## SnGeSe4 in P21/c, +1.6% uniaxial strain along [010]
DFT (LDA) results
elastic strain energy: 0.198 meV/atom
tension-positive uniaxial stress: 0.252 GPa

## Ga6AsSb5 in Cm, +1% biaxial strain parallel to (001), zero out-of-plane strain
PET-MAD-S 1.6 (machine-learned potential) results
elastic strain energy: 2.105 meV/atom
average in-plane stress (σ_xx + σ_yy)/2 (tensile > 0): 1.191 GPa

## Hf2Si2SO7 in Cm, under +1.8% shear between [100] and [010]
MACE-MPA-0 (machine-learned potential) results
elastic strain energy: 0.552 meV/atom
shear component of the stress tensor: 0.786 GPa

## Zn4Cu4AsP3 in P-43m, +3% biaxial strain parallel to (001), zero out-of-plane strain
PET-OMAD-S (machine-learned potential) results
elastic strain energy: 13.05 meV/atom
average in-plane stress (σ_xx + σ_yy)/2 (tensile > 0): 2.561 GPa